Simulation summary

[r2SCAN] orthorhombic LaAuO2 [Immm]: magnitude of e²qQ/h at the O site = 5.89 MHz, highest-frequency O NQR line = 1.77 MHz